Simulation summary

crystal & symmetry & theory & result & expt. \\
\hline
LiZnAl$_3$P$_4$ & P$\bar{4}$m2 & r2SCANh & theoretical band gap E$_g$ 2.00 eV & - \\
CeOCl & P4/nmm & r²SCAN & density 5.57 g/cc; energy relative to competing phases -192 meV atom⁻¹; cohesive energy of the solid 6.13 eV atom⁻¹ & density = 5.5 g/cm³ (tetragonal) \\
Eu(OH)Br & R3m & HSE & HSE06 band gap 2.52 eV & - \\
ScTiW$_2$B$_6$ & Amm2 & r²SCAN & magnetization M 0.00 μB per atom & - \\